First-principles data

Formula, Symmetry, Theory, Computed band gap with SOC [eV]
RbK₃Pt₂As₂, Pm, r2SCAN+rVV10, 0.00
GaBi, Fmmm, DFT-HSE06, 0.00